Q: What does LDA give for BaAuSeF (P4/nmm)?
A: The electron effective mass is 0.20 mₑ.

Q: What does HSE06 give for Sr2CuO2I (R-3m, #166)?
A: The computed smallest direct gap is 4.215 eV.

Q: What does PBEsol+SOC give for MnZn6Ga6 (C2/m, #12)?
A: The net magnetization is 0.19 μB/atom.

Task: estimate the LDA result for tetracyanoethylene (P-43m, #215).
Answer: computed smallest direct gap 3.610 eV